Mg2ScZn (F-43m), neutral Zn vacancy, 32-atom cell, from the pure elements by HSE (remark: doubtful: it includes the strain energy of another functional's geometry) => formation energy 1.89 eV
Ru2CoCu2Al5 (P4mm, No. 99), neutral antisite Co on the Cu sublattice (next to 8 Al, 5 Cu and 1 Ru), 40-atom host supercell, chemical potentials taken from the elemental phases by mBEEF (remark: doubtful: it includes the strain energy of another functional's geometry) => formation energy -0.38 eV
HfZr2PtTe8 (P3m1, No. 156), neutral missing Zr atom (site 2 of 2), 36-atom host supercell, chemical potentials taken from the elemental phases by optB88-vdW (remark: doubtful: it includes the strain energy of another functional's geometry) => formation energy 5.10 eV
Pt5Pd3 (P4/mmm, No. 123), neutral missing Pd atom (site 2 of 2), Pt-rich environment, 32 atoms per supercell by SG4 (remark: doubtful: it includes the strain energy of another functional's geometry) => formation energy 1.56 eV